When a 2D sheet of HfVS2Se2 is calculated with HSE06, the net magnetization is 0.20 μB/atom.